{"formula": "Mg2ZnCd2O5", "sg": "Cm", "xc": "HSEsol", "calculated band gap [eV]": 2.27}